First-principles data

| compound | space group | system | method | cell volume per atom [A^3/atom] |
|---|---|---|---|---|
| LaHfNbO6 | P-31c | -0.5% biaxial strain in the (0001) plane | SevenNet-l3i5+D3(BJ) (machine-learned potential) | 14.3 |